Simulation summary

rhombohedral Sc2Ir3In2 (R3m) by MACE-MPA-0 (machine-learned potential) (remark: without LO-TO splitting) => highest zone-center phonon 207 cm⁻¹
tetragonal ZrPdAg (I4mm) by DFT-PBEsol (remark: without LO-TO splitting) => highest zone-center phonon 202 cm⁻¹